Simulation summary

WMo2Ru3 (#187), neutral Mo antisite on the W site (MoW), 54 atoms per supercell, pure elements as reference by DFT-PBEsol → defect formation enthalpy ΔHf -0.06 eV
VAl2Cl8 (#15), neutral vanadium interstitial, 44 atoms per supercell, pure elements as reference by HSE06+D3(BJ) (remark: doubtful: it includes the strain energy of another functional's geometry) → defect formation enthalpy ΔHf 4.01 eV
TiIrGe (P-6m2), neutral C interstitial, 36-atom cell, from the pure elements by SevenNet-l3i5 (machine-learned potential) → defect formation enthalpy ΔHf 0.88 eV
Mg3Ir2ZnSi2 (#156), neutral Mg antisite on the Ir site (MgIr) (site 2 of 2), 32 atoms per supercell, pure elements as reference by TM (remark: doubtful: it includes the strain energy of another functional's geometry) → defect formation enthalpy ΔHf 3.26 eV
ordered Mg0.25Cd0.75Se (#156), neutral Cd vacancy (VCd) (site 2 of 3), 32 atoms per supercell, pure elements as reference by DFT-PBEsol (remark: doubtful) → defect formation enthalpy ΔHf 3.47 eV
CdHg2S3 (#119), neutral S vacancy (VS) (next to 2 Cd and 2 Hg), 30 atoms per supercell, pure elements as reference by r2SCAN+D3(BJ) (remark: doubtful: it includes the strain energy of another functional's geometry) → defect formation enthalpy ΔHf 2.14 eV
Eu3B2O6 (#167), neutral B vacancy (VB), 44 atoms per supercell, pure elements as reference by SevenNet-0 (machine-learned potential) → defect formation enthalpy ΔHf 1.02 eV
MgLa2Zn3In4 (#115), neutral In antisite on the Zn site (InZn) (4-fold site), 30 atoms per supercell, pure elements as reference by DFT-PBEsol → defect formation enthalpy ΔHf -0.26 eV
Au9Ag2Sn (#123), neutral Sn antisite on the Ag site (SnAg), 24 atoms per supercell, pure elements as reference by r2SCAN+SOC (remark: doubtful) → defect formation enthalpy ΔHf 0.33 eV
YNb2Al4 (#139), neutral Nb antisite on the Al site (NbAl), 28 atoms per supercell, pure elements as reference by DFT-PBEsol → defect formation enthalpy ΔHf 1.42 eV
SnAl2O4 (#40), neutral O vacancy (VO) (site 1 of 3), 42 atoms per supercell, pure elements as reference by r2SCAN+D3(BJ) → defect formation enthalpy ΔHf 6.15 eV
ordered ZnS0.5Te0.5 (#8), neutral H interstitial defect (H(i)), 36 atoms per supercell, pure elements as reference by DFT-r2SCAN (remark: doubtful: it includes the strain energy of another functional's geometry) → defect formation enthalpy ΔHf 1.80 eV
MgLaCuZn (F-43m), neutral Mg vacancy, 32-atom cell, from the pure elements by PET-MAD-S 1.6 (machine-learned potential) → defect formation enthalpy ΔHf 1.55 eV
ordered ZnSe0.4Te0.6 (#44), neutral Zn vacancy (VZn) (next to 3 Se and 1 Te), 30 atoms per supercell, pure elements as reference by DFT-PBEsol (remark: doubtful) → defect formation enthalpy ΔHf 2.46 eV
ScTiCu4Al2 (#123), neutral Cu antisite on the Al site (CuAl) (8-fold site), 32 atoms per supercell, pure elements as reference by r2SCAN+rVV10 → defect formation enthalpy ΔHf 1.02 eV
RbAgPtF6 (P312), neutral Li interstitial, 27-atom cell, from the pure elements by mBEEF (remark: doubtful: it includes the strain energy of another functional's geometry) → defect formation enthalpy ΔHf -2.11 eV